Formula  Case  Method  Remark  Result
reaction Ru(PhEt)(chd)* → Ru(PhEt)* + chd* on Ru(10-15)  PhEt: ethylbenzene, chd: 1,3-cyclohexadiene  harmonic transition-state theory on r²SCAN+rVV10//rev-vdW-DF2  the same calculation in rev-vdW-DF2 missed its lab check on barriers  log10 of the backward rate constant in site⁻¹ s⁻¹ at 300 °C and unit coverages 0.4; base-10 logarithm of the reactive sticking coefficient at 300 °C 0.0
dissociation of adsorbed Ti(C<sub>2</sub>H<sub>5</sub>)Br<sub>3</sub> into adsorbed TiBr<sub>3</sub> and C<sub>2</sub>H<sub>5</sub> on the Al-terminated Al<sub>3</sub>Ti(110) surface  -  harmonic transition-state theory on RPBE//rev-vdW-DF2  the program warned about an electronic state  log10 of the backward rate constant in site⁻¹ s⁻¹ at 300 °C and unit coverages 7.7
surface reaction SiH<sub>2</sub>I_ads → SiHI_ads + H_ads on CoSi(100), Co/Si termination  -  harmonic transition-state theory on r²SCAN+rVV10//rev-vdW-DF2  the same calculation in rev-vdW-DF2 missed its lab check on barriers; a bond is so stretched that an adsorbate may be little more than its pieces; the slab's lower magnetic state isn't used  log10 of the backward rate constant in site⁻¹ s⁻¹ at 300 °C and unit coverages 12.8
elementary step SiH* + * → H* + Si* on Rh(211) with 20.6 Si/nm² pre-adsorbed  surface cell area 1.07 nm²  harmonic transition-state theory on optB88-vdW//rev-vdW-DF2  the same calculation in rev-vdW-DF2 missed its lab check on clean surfaces' barriers; the surface itself rearranges; the layer rearranges into a lower form than its reference; an adsorbed state may be short-lived; the layer has a lower arrangement that the search missed; the barrier may be too high, as the path starts above the reactants' lowest state; counts from the reactant's rearranged layer; the top may be too high, as its layer is in a higher form than the reactant's; a lower path, on which other bonds change too, may exist  log10 of the backward rate constant in site⁻¹ s⁻¹ at 300 °C and unit coverages 3.6
the reaction CH3CH(CH3)OH* → CH3C(CH3)OH* + H* on Cu(111)  -  harmonic transition-state theory on RPBE//rev-vdW-DF2  the saddle is mainly another motion than the bond's breaking  log10 of the backward rate constant in site⁻¹ s⁻¹ at 300 °C and unit coverages 13.1; base-10 logarithm of the reactive sticking coefficient at 300 °C -16.4
decomposition of adsorbed cyclo[CH(SiH<sub>3</sub>)CHCHCHCH] to adsorbed cyclo[CH(SiH<sub>2</sub>)CHCHCHCH] and adsorbed H on Si-terminated RhSi(011) (MnP structure type, cell axes b < a < c)  -  harmonic transition-state theory on optB88-vdW//rev-vdW-DF2  the same calculation in rev-vdW-DF2 missed its lab check on barriers; the barrier may be too low, as DFT didn't follow the whole path; it probably has a faster way to split  log10 of the backward rate constant in site⁻¹ s⁻¹ at 300 °C and unit coverages 3.1; base-10 logarithm of the reactive sticking coefficient at 300 °C 0.0
the reaction SiH2Br2* → SiHBr2* + H* on Si-terminated NbSi2(10-12)  -  harmonic transition-state theory on RPBE//rev-vdW-DF2  it probably has a faster way to split  log10 of the backward rate constant in site⁻¹ s⁻¹ at 300 °C and unit coverages 9.5; base-10 logarithm of the reactive sticking coefficient at 300 °C -3.3
the reaction (Cp)* → CHCHCHCHCH* on Ni/Si-terminated NiSi(010) (axes b < a < c)  -  harmonic transition-state theory on r²SCAN+rVV10//rev-vdW-DF2  the same calculation in rev-vdW-DF2 missed its lab check on barriers; the surface itself rearranges; the barrier may be too low, as DFT didn't follow the whole path  log10 k<sub>r</sub> (s⁻¹) for the reverse reaction at 300 °C 5.7